First-principles data

1. CH₂C(N)N(a) → CH₂CN(a) + N(a) on NiSi(111)-Ni/Si: optB88-vdW//rev-vdW-DF2 (remark: not checked against measurements) reaction energy E_rxn, non-interacting separate adsorbates -0.03 eV
2. the reaction CH3C(O)CHCHCHC* → CH2C(O)CHCHCHC* + H* on Rh(211): r²SCAN+rVV10//rev-vdW-DF2 (remark: not checked against measurements; the slab's lower magnetic state isn't used) reaction energy E_rxn, non-interacting separate adsorbates -0.11 eV
3. reaction dmbd* → CH3C(CH2)C(CH2)CH2* + H* on Al-terminated RuAl(100), dmbd: 2,3-dimethylbutadiene: RPBE//rev-vdW-DF2 (remark: not checked against measurements) reaction energy E_rxn, non-interacting separate adsorbates 0.35 eV
4. reaction dmap* + N2H4* → Hdmap* + NH2NH* on Ni(111), Hdmap: 1-dimethylamino-2-propanol, dmap: 1-dimethylamino-2-propoxide: r²SCAN+rVV10//rev-vdW-DF2 (remark: not checked against measurements) reaction energy E_rxn, non-interacting separate adsorbates 0.60 eV